{"formula": "CuAl3As2Se2", "sg": "P-4m2", "xc": "SCAN", "calculated band gap [eV]": 1.36}